Calculated properties

amorphous indium gallium zinc oxide with an atomic ratio of In:Ga:Zn = 2:2:1, In atom (bonded to 6 O; 2.53 Å from the defect) at interstitial H (charge -1; as a hydroxyl; nearest metals Ga at 2.3 Å, In at 2.5 Å, In at 2.7 Å, In at 2.9 Å and Zn at 3.2 Å) by DFT (r2SCAN) (remark: such values missed their lab check, which had only other elements; a learned potential made the glass; metals trap two of the electrons, and in HSE06 such forms are almost never as stable as charge +1) → quadrupole coupling constant C_Q of ¹¹⁵In -255 MHz, asymmetry parameter η of the electric field gradient tensor 0.22
a-HfO2/a-Al2O3 stack, Hf atom (bonded to 6 O at 2.00 to 2.44 Å and 1 Hf at 3.60 Å; 1.9 Å from the defect's centre; 3.7 Å into the amorphous HfO2 from the interface) at an O vacancy (charge 0; 4.1 Å into the amorphous HfO2 from the interface) in a stack by r2SCAN ΔSCF on HSE06 geometries (remark: atoms' shifts narrowly missed their lab check; one small model of the interface; the frozen core made Hf's shifts 21% too large in test molecules) → XPS binding-energy shift of Hf 4f from the same atom's defect-free value -0.81 eV
surface reaction O2(ad) → 2 O(ad) on Rh(111) with coadsorbed acetylacetonate (acac) at 1.9 nm⁻², 1.57 nm² cell, acac: acetylacetonate by rev-vdW-DF2 (remark: not checked against measurements) → reaction energy with each species adsorbed separately -2.53 eV
Si, substitutional aluminum next to substitutional gold (AlSi–AuSi), charge +1, spin 1/2, about Cs symmetry, nucleus: Au with 3 Si at 2.42 to 2.45 Å and 1 Al at 2.56 Å, part of the defect, 2.42 Å from the atom with the most spin by r2SCAN on HSE06 geometries → Voronoi atomic spin population ρ 0.136 electrons
the aqueous half-reaction [Pd(OH)2(H2O)4]²⁺ + 2 H⁺ + 2 e⁻ ⇌ [Pd(H2O)4]²⁺ + 2 H2O by r2SCAN-D4/SMD//B3LYP-D4 with no outer waters (remark: the same calculation in ωB97M-V/SMD missed its lab check; the method's mean absolute error on like measurements is 0.26 V) → standard-state reduction potential referenced to SHE 1.33 V
aqueous cleavage of the Si-H bond of Si(OSiH3)3-H (a cluster model of silicon's native oxide) by HF with HCl, reactants plus 3 explicit H2O, preformed etchant complex conc. 1 M, associative mechanism by PBE0-D3(BJ)/SMD//B3LYP-D4 (remark: this method missed its lab check) → ΔG of the reactant complex vs. separated reactants (25 °C) 36.7 kJ mol⁻¹, relative Gibbs free energy of TS1 (Si-F bond forming and 3 H transfers, 25 °C, separated reactants set to zero) 79.3 kJ mol⁻¹, ΔG(INT) vs. separated reactants (adduct, 25 °C) 52.3 kJ mol⁻¹, ΔG(TS2, Si–H cleavage + H transfer) vs. separated reactants at 25 °C 97.2 kJ mol⁻¹, Gibbs free energy of the product complex relative to the separated reactants at 25 °C -58.3 kJ mol⁻¹
an O vacancy near the interface of monoclinic HfO2(001) on amorphous SiO2, 3.4 Å into the monoclinic HfO2 from interface 1, at a site bonded to 3 Hf by DFT (r2SCAN) (remark: one site in one model; a metastable level in HSE06; the same calculation in HSE06 missed its lab check) → Fermi level above the monoclinic HfO2 VBM at which charge states -1 and -2 have equal formation energy 4.39 eV
gaseous Zr(NMe2)(OH)3, name: (dimethylamido)trihydroxozirconium by ωB97X-D3(BJ) → zero-point energy correction 3.229 eV
amorphous InGaZnO4 (cooled at 3 K/ps), Zn atom (bonded to 4 O; 2.78 Å from the defect) at an O vacancy holding two H (charge 0; as two H on metals; the missing O was bonded to 2 In, 1 Ga and 1 Zn; nearest metals Ga at 1.7 Å, Zn at 2.0 Å, In at 2.2 Å, In at 2.6 Å and Zn at 3.3 Å) by DFT (r2SCAN) (remark: not checked against measurements; a learned potential made the glass; with the core hole its sign may differ) → initial-state Zn 1s core-level shift (CLS) from the mean Zn binding energy in the defect-free film 0.23 eV, initial-state ΔBE(Zn 1s) vs. the same atom without the defect 0.13 eV
gas-phase reaction Rh(Me-amd)(CO)2 → Rh(Me-amd)(CO) + CO, Me-amd: N,N'-dimethylacetamidinate by RPBE//PBE0-D3(BJ) (remark: not checked against measurements) → ΔHr(T = 298 K) 204.6 kJ mol⁻¹
gas-phase abstraction Ru(acac)2(CO)2 + H → Ru(CH3C(O)CHC(CH2)O)(acac)(CO)2 + H2, acac: acetylacetonate by transition-state theory with Eckart tunneling on PBE0-D3(BJ)//ωB97X-D3(BJ) (remark: not checked against measurements) → common logarithm of the high-pressure limiting rate coefficient in cm³ molecule⁻¹ s⁻¹ at 100 °C -12.9, common logarithm of the high-pressure limiting rate coefficient in cm³ molecule⁻¹ s⁻¹ at 200 °C -12.5, common logarithm of the high-pressure limiting rate coefficient in cm³ molecule⁻¹ s⁻¹ at 300 °C -12.2, common logarithm of the high-pressure limiting rate coefficient in cm³ molecule⁻¹ s⁻¹ at 400 °C -11.9
CsCl-type ZnLa, after r2SCAN structural relaxation by hybrid DFT (HSE06) (remark: the lattice has imaginary phonons at 295 K in one or more functionals) → G/A (ballistic) across (001) 0.545 ×10¹⁵ S/m², G/A (ballistic) across (110) 0.602 ×10¹⁵ S/m², G/A (ballistic) across (111) 0.615 ×10¹⁵ S/m²
NH2 adsorbed on Si-terminated ZrSi2(021) (axes c < a < b) by RPBE//rev-vdW-DF2 (remark: the same calculation in rev-vdW-DF2 missed its lab check) → formation energy relative to NH3(g) and H2(g) -0.99 eV
a-Ga2O3, Ga atom (bonded to 4 O at 1.82 to 1.90 Å) (the lower in coupling of 2 such), quenched structure 1, no defects by HSE06 on r2SCAN geometries (remark: such values missed their lab check; a learned potential made the glass) → gallium-71 quadrupolar coupling C_Q 17.0 MHz
zinc-blende InP (F-43m), S on P's site, charge +1, no free-carrier scattering, 1e20 defects/cm³ by r2SCAN + T-matrix and Boltzmann transport (remark: this method missed its lab check on dopants that give free carriers; the defect's scattering is probably a little low) → κ_lat at 300 K with the defect modeled as a pure force-constant perturbation 45.7 W/mK
homogeneous gas reaction in which IrCl(CO)3 and BH3 swap ligands to yield IrH(CO)3 and BH2Cl by CCSD(T)//ωB97X-D3(BJ) (remark: not checked against measurements) → ΔHr(T = 298 K) -25.9 kJ mol⁻¹
amorphous SiO2 surface at a coverage of 4.1 Si-CH3 groups per nm², C atom (in C3H6O; bonded to 3 H and C; one of 2 alike) of reacted acetone (turned into C4H9O (with CH3 from the slab, on Si)), surface coverage 0.69 nm⁻² by HSE06 ΔSCF on r2SCAN+rVV10 geometries (remark: not checked against measurements; one small patch, and a learned potential made the glass; other products may be lower) → core-level C 1s binding-energy shift (relative to C bonded to 3 H and C in gaseous acetone) -1.26 eV
N-decorated O vacancy near the interface of amorphous SiO2 on amorphous InGaZnO4, 3.3 Å into the a-InGaZnO4 from interface 1 by HISS (remark: one site in one model; includes a wider rearrangement of the stack; not checked against measurements) → detachment energy of nitrogen as a free atom, with the charge state staying at 0 3.59 eV, energy released on binding a free N atom, with the Fermi level at the conduction-band minimum of amorphous InGaZnO4 4.85 eV
gaseous YCl3(CO), name: carbonyltrichloroyttrium by PBE0-D3(BJ)//ωB97X-D3(BJ) (remark: not checked against measurements) → ionisation energy (vertical) 10.73 eV, adiabatic ionisation potential (AIP) 10.19 eV, EA_v 1.07 eV, electron affinity (adiabatic) 2.00 eV, VDE (anion) 2.77 eV
2H-MoSe2 (P63/mmc), B on Mo's site by DD-RSH-CAM (remark: a charge may not be stable; a lower state may be missing; this method missed its lab check) → trap level Et − Ev (−1/−2) 1.08 eV, trap depth Ec − Et (−1/−2) 0.30 eV
Ru (#194), fluorine interstitial (F_i), most favorable site, F 4-fold coordinated to Ru, μ_F referenced to HF consumed and H2 formed by RPBE on rescaled r2SCAN geometries (remark: not checked against measurements) → energy of solution ΔE_sol (ZPE not included) 6.30 eV, impurity solution energy after r2SCAN zero-point correction 6.29 eV
fcc Cu(110) with one surface Cu vacancy per cell, A = 108 Å² per surface cell by PBEsol + Boltzmann transport (remark: the same calculation in r2SCAN missed its lab check) → non-specularity 1 − p of electron scattering (0 if specular) 0.172, direction-averaged (ρ − ρ_bulk)·d per surface of a thick film 2.26 μΩ cm nm, (ρ − ρ_bulk)·d per surface of a thick film, current parallel to [1-10] 1.45 μΩ cm nm, (ρ − ρ_bulk)·d per surface of a thick film, current parallel to [001] 3.06 μΩ cm nm, diffuse scattering cross section per defect 6.5 Å², added resistivity × thickness versus the clean surface, scaled to one defect per nm² 0.86 μΩ cm nm
amorphous Al2O3 film surface with an areal OH density of 7.2/nm², reaction SiMe3(OMe) → SiMe3* + OMe* (SiMe3(OMe) = methoxytrimethylsilane), surface cell area 1.11 nm² by r2SCAN+rVV10 (remark: one patch of a glass that a learned potential made; the slab has a lower form) → Bader net atomic charge of the reacting Al at the saddle point 2.60 e, Bader net atomic charge of the reacting Si at the saddle point 3.01 e
Al vacancy on the Al/Zr-terminated (001) surface of CrB-type ZrAl, ideal, unreconstructed surface by PBEsol + transition-state theory with r2SCAN vibrations (remark: the same calculation in r2SCAN missed its lab check on pure metals' adatoms; this ideal face wouldn't be stable in equilibrium) → log10 of the surface-defect hopping diffusivity in cm²/s at 300 °C, parallel to [100] -9.3, log10 of the mass-transfer surface diffusivity δs·Ds in cm^3/s along [100] at 100 °C, stoichiometric composition -30.9, log10 of the mass-transfer surface diffusivity δs·Ds in cm^3/s along [100] at 300 °C, stoichiometric composition -23.7, log10 of the mass-transfer surface diffusivity δs·Ds in cm^3/s along [100] at 400 °C, stoichiometric composition -21.7
a Si dangling bond (backed by three N) with added Cl near the interface of SiO2 on Si3N4, 6.8 Å into the amorphous Si3N4 from interface 1 by DFT (r2SCAN) (remark: one site in one model; a nearby site is lower; a lower state of another sort isn't counted; the site was built around H, so may be tight; a lower structure may be missing; not checked against measurements) → detachment energy of chlorine as a free atom, with the charge state staying at 0 3.74 eV
a-Ga-Zn-O (cation ratio Ga:Zn = 1:1), metal with a share of the trapped electrons at an O vacancy (charge 0) by HSE06 on r2SCAN geometries (remark: such values missed their lab check; a learned potential made the glass) → maximum absolute ⁷¹Ga quadrupolar coupling constant C_Q among 10 sites where that atom is Ga 39.3 MHz, site-to-site variation (1σ) in the magnitude of the ⁷¹Ga nuclear quadrupole coupling constant C_Q among 10 gallium sites 7.5 MHz
bare TiN(100), reaction [C4H9S]* + RuCp2 → C5H5* + [C4H9S]Ru(C5H5) (RuCp2 = bis(cyclopentadienyl)ruthenium) at a full inhibitor layer of butanethiol (bound by BuSH → C4H9S* + ½ H2; 5.6 per nm²), 1.78 nm² cell by optB88-vdW//r2SCAN+rVV10 (remark: not checked against measurements; from a constrained structure, not a true saddle; the reference layer relaxed to a lower form) → ETS relative to the separated reactants 6.56 eV, activation energy Ea referenced to the adsorbed state 7.14 eV
non-crystalline SiBCN with 8 atom % H (represented by Si28B24N54C8H10), reaction B-C + H2O → B-OH + H-C of one molecule with one B-C bond, at one 1.55 Å bond picked as typical, with the attacked B bonded to 2 N and 1 C, and the leaving C to 2 B and 2 Si at angles of 99°, 111° and 118° to the bond, in the product by r2SCAN+rVV10 (remark: the glass is a bond-switching model) → d(B–C) between the attacked and leaving atoms 2.63 Å, d(B–O) between the attacked atom and the O from the molecule 1.37 Å, O(molecule)–H(transferred) distance 2.53 Å, distance of the transferred hydrogen atom from the leaving carbon atom 1.06 Å
first intermediate in the aqueous cleavage of the Si-C bond of SiF3-CH2SiH3 (a cluster model of SiC or SiCO) by water, 3 further explicit waters, in pure water, associative path; at this point: adduct by ωB97M-V/SMD//B3LYP-D4 → WBI of the Si–C bond to the leaving group 0.76, IAO net charge q(Si) of the central atom 1.94 e, intrinsic atomic orbital (IAO) charge of the departing carbon -1.14 e, Wiberg bond order of the new Si–O bond 0.55
SiO2 on (110) silicon, Si atom (bonded to 5 O at 1.65 to 1.83 Å; 1.8 Å from the defect's centre; 4.7 Å into the amorphous SiO2 from the interface) at an O dangling bond (backed by one Si) (charge -1; 5.8 Å into the amorphous SiO2 from the interface) in a stack by r2SCAN ΔSCF on HSE06 geometries (remark: atoms' shifts narrowly missed their lab check; one small model of the interface; atoms move off their sites; the frozen core made Si's shifts 12% too large in test molecules) → XPS binding-energy shift of Si 2p from the same atom's defect-free value -1.05 eV
bare AlN(10-10) surface, Cl atom (in BCl2; bonded to B, and to Al of the surface) of reacted BCl3 (split into BCl2 (on Al and N) and Cl (on Al)), surface coverage 1.08 nm⁻² by r2SCAN ΔSCF on r2SCAN+rVV10 geometries (remark: not checked against measurements; other products may be lower) → Cl 2p3/2 core-level shift with respect to B-bound Cl in gaseous BCl3 -0.62 eV, initial-state component of the Cl 2p3/2 binding energy shift with respect to Cl bound to B in gaseous BCl3 1.04 eV, screening term in ΔEB(Cl 2p3/2) relative to B-bound Cl in BCl3(g) -1.66 eV
formation of the Cl⁺ fragment ion from gaseous TiCl(NH2)3⁺ by neutral loss of Ti(NH2)3 by ωB97M-V//ωB97X-D3(BJ) (remark: not checked against measurements) → reaction energy for dissociation at 0 K 8.67 eV